DFT results

formula & system & functional & remark & result \\
\hline
the gas-phase protolysis Ru(Me-amd)2(CO)2 + HI → Ru(Me-amd)I(CO)2 + HMe-amd & HMe-amd: N,N'-dimethylacetamidine, Me-amd: N,N'-dimethylacetamidinate & ωB97X-D3(BJ) (ωB97X-V for some structures) & - & reaction entropy at 298 K and 1 bar 48.6 J/(mol K); zero-point contribution to the reaction enthalpy 14.3 kJ/mol \\
gas-phase abstraction Rh(MeCp)(chd) + CH3 → Rh(cyclo[C(CH2)CHCHCHCH])(chd) + CH4 & chd: 1,3-cyclohexadiene & ωB97X-D3(BJ) & - & reaction entropy at 298 K and 1 bar -7.0 J/(mol K); zero-point contribution to the reaction enthalpy 3.4 kJ/mol \\
gas-phase abstraction reaction of Br atoms with SiHCl$_3$ to give SiCl$_3$ and HBr & - & ωB97X-D3(BJ) & - & reaction entropy at 298 K and 1 bar 29.2 J/(mol K); zero-point contribution to the reaction enthalpy -8.2 kJ/mol \\
gas-phase ligand-exchange reaction V(N(CH$_3$)$_2$)4 + Si$_2$H$_6$ → VH(N(CH$_3$)$_2$)3 + CH$_3$N(CH$_3$)SiH$_2$SiH$_3$ & - & ωB97X-D3(BJ) & - & reaction entropy at 298 K and 1 bar 43.5 J/(mol K); zero-point contribution to the reaction enthalpy 0.3 kJ/mol \\
gas-phase abstraction by NH$_2$ from Sb(N(CH$_3$)$_2$)3, giving Sb(CH$_3$NCH$_2$)(N(CH$_3$)$_2$)2 + NH$_3$ & - & ωB97X-D3(BJ) & - & reaction entropy at 298 K and 1 bar 12.7 J/(mol K); zero-point contribution to the reaction enthalpy 3.3 kJ/mol \\
homogeneous gas-phase protolytic reaction between ZrCl$_4$ and CH$_3$SH producing Zr(CH$_3$S)Cl$_3$ and HCl & - & ωB97X-D3(BJ) & - & reaction entropy at 298 K and 1 bar -5.9 J/(mol K); zero-point contribution to the reaction enthalpy -4.0 kJ/mol \\
the gas-phase ligand exchange RuCp2 + Al(CH3)3 → Ru(CH3)Cp + Al(CH3)2Cp & - & ωB97X-D3(BJ) & - & reaction entropy at 298 K and 1 bar 47.7 J/(mol K) \\
reaction MoO2I2 + (CH3)2NNH2 → MoO2(CH3N(CH3)NH)I + HI in the gas phase & - & ωB97X-D3(BJ) & - & reaction entropy at 298 K and 1 bar -32.4 J/(mol K); zero-point contribution to the reaction enthalpy -12.5 kJ/mol \\
homogeneous gas-phase protolytic reaction between GaHF$_2$ and H$_2$ producing GaH$_2$F and HF & - & ωB97X-D3(BJ) & - & reaction entropy at 298 K and 1 bar 18.5 J/(mol K); zero-point contribution to the reaction enthalpy 9.1 kJ/mol \\
the gas-phase abstraction Sc(Me-amd)Cp2 + CH3 → Sc(CH3NC(CH3)NCH2)Cp2 + CH4 & Me-amd: N,N'-dimethylacetamidinate & ωB97X-D3(BJ) & - & reaction entropy at 298 K and 1 bar -16.9 J/(mol K); zero-point contribution to the reaction enthalpy 4.9 kJ/mol \\
gas-phase reaction AlMeCl2 + NH3 → AlCl2(NH2) + CH4 & - & PBE0-D3(BJ) & not checked against measurements & reaction entropy at 298 K and 1 bar -27 J/(mol K) \\
the gas-phase silylation MoCp2Cl2 + SiH4 → Mo(SiH3)CpCl2 + CpH & - & ωB97X-D3(BJ) & - & reaction entropy at 298 K and 1 bar 57.7 J/(mol K); zero-point contribution to the reaction enthalpy 1.0 kJ/mol \\
BBr$_3$ + Si$_2$Cl$_6$ → BBr$_2$SiCl$_3$ + SiBrCl$_3$ (silylation, gas phase) & - & ωB97X-D3(BJ) & - & reaction entropy at 298 K and 1 bar 17.5 J/(mol K); zero-point contribution to the reaction enthalpy 0.5 kJ/mol \\
gas-phase protolysis Ru(Me-amd)2(CO)2 + (CH3)2NNH2 → Ru(CH3N(CH3)NH)(Me-amd)(CO)2 + HMe-amd & HMe-amd: N,N'-dimethylacetamidine, Me-amd: N,N'-dimethylacetamidinate & ωB97X-D3(BJ) & - & reaction entropy at 298 K and 1 bar 1.0 J/(mol K); zero-point contribution to the reaction enthalpy 3.5 kJ/mol \\
gas-phase reaction Hf(CH3O)3Cp + SiH(OSiH3)3 → Hf(Si(OSiH3)3)(CH3O)3 + CpH & second reactant: a molecular model of a hydride; surface modeled: silica & ωB97X-D3(BJ) & - & reaction entropy at 298 K and 1 bar 6.8 J/(mol K); zero-point contribution to the reaction enthalpy 1.5 kJ/mol \\
homogeneous gas-phase protolytic reaction between SnHCl and H$_2$ producing SnH$_2$ and HCl & - & ωB97X-D3(BJ) & - & reaction entropy at 298 K and 1 bar 12.1 J/(mol K); zero-point contribution to the reaction enthalpy 1.1 kJ/mol \\
gas-phase abstraction reaction of H atoms with Sn(CH$_3$)$_4$ to give Sn(CH$_2$)(CH$_3$)$_3$ and H$_2$ & - & ωB97X-D3(BJ) & - & reaction entropy at 298 K and 1 bar 50.4 J/(mol K); zero-point contribution to the reaction enthalpy -10.0 kJ/mol \\
gas-phase ligand exchange SnCl2 + Si(CH3)3(N(CH3)2) → Sn(N(CH3)2)Cl + SiCl(CH3)3 & - & ωB97X-D3(BJ) & - & reaction entropy at 298 K and 1 bar -9.5 J/(mol K); zero-point contribution to the reaction enthalpy 0.6 kJ/mol \\
ligand-exchange pathway from HfF$_4$ + Ga(CH$_3$)$_3$ to Hf(CH$_3$)F$_3$ + Ga(CH$_3$)$_2$F in the gas phase & - & ωB97X-D3(BJ) & - & reaction entropy at 298 K and 1 bar 23.0 J/(mol K); zero-point contribution to the reaction enthalpy -1.6 kJ/mol \\
the gas-phase protolysis SiH3N(CH3)2 + CH3C(O)OH → SiH3OC(CH3)(O) + HN(CH3)2 & - & ωB97X-D3(BJ) & - & reaction entropy at 298 K and 1 bar -6.4 J/(mol K); zero-point contribution to the reaction enthalpy 2.0 kJ/mol \\
ligand-exchange pathway from SiH$_3$N(CH$_3$)$_2$ + SnCl$_4$ to SiH$_2$ClN(CH$_3$)$_2$ + SnHCl$_3$ in the gas phase & - & ωB97X-D3(BJ) & - & reaction entropy at 298 K and 1 bar 6.2 J/(mol K); zero-point contribution to the reaction enthalpy 1.1 kJ/mol \\
the gas-phase silylation ZrF4 + SiHCl3 → Zr(SiCl3)F3 + HF & - & ωB97X-D3(BJ) & an atom bridges the metal and another atom in the product & reaction entropy at 298 K and 1 bar 0.1 J/(mol K); zero-point contribution to the reaction enthalpy -2.7 kJ/mol \\
homogeneous gas-phase protolytic reaction between Sn(CH$_3$)$_4$ and HCOOH producing Sn(HCOO)(CH$_3$)$_3$ and CH$_4$ & - & ωB97X-D3(BJ) & - & reaction entropy at 298 K and 1 bar -13.6 J/(mol K); zero-point contribution to the reaction enthalpy -2.3 kJ/mol \\
the gas-phase abstraction Pt(MeCp)(CH3)3 + O → Pt(cyclo[C(CH2)CHCHCHCH])(CH3)3 + OH & - & ωB97X-D3(BJ) & - & reaction entropy at 298 K and 1 bar 24.3 J/(mol K); zero-point contribution to the reaction enthalpy -13.4 kJ/mol \\
ligand-exchange pathway from BBr$_3$ + TiCl$_4$ to BBr$_2$Cl + TiBrCl$_3$ in the gas phase & - & ωB97X-D3(BJ) & - & reaction entropy at 298 K and 1 bar 19.2 J/(mol K); zero-point contribution to the reaction enthalpy 0.5 kJ/mol \\
ligand-exchange pathway from ZrF$_4$ + GeH$_4$ to ZrHF$_3$ + GeH$_3$F in the gas phase & - & ωB97X-D3(BJ) & - & reaction entropy at 298 K and 1 bar 25.0 J/(mol K); zero-point contribution to the reaction enthalpy -0.9 kJ/mol \\
the gas-phase ligand exchange MoCl5 + Al(N(CH3)2)3 → Mo(N(CH3)2)Cl4 + Al(N(CH3)2)2Cl & - & ωB97X-D3(BJ) & - & reaction entropy at 298 K and 1 bar 28.3 J/(mol K); zero-point contribution to the reaction enthalpy 0.6 kJ/mol \\
the gas-phase abstraction TaBr5 + GeH3 → TaBr4 + GeH3Br & - & ωB97X-D3(BJ) & - & reaction entropy at 298 K and 1 bar 16.6 J/(mol K); zero-point contribution to the reaction enthalpy 7.9 kJ/mol \\
gas-phase addition pathway from MoOCl$_3$ + HI to Mo(OH)Cl$_3$I & - & ωB97X-D3(BJ) & - & reaction entropy at 298 K and 1 bar -150.4 J/(mol K); zero-point contribution to the reaction enthalpy 15.5 kJ/mol \\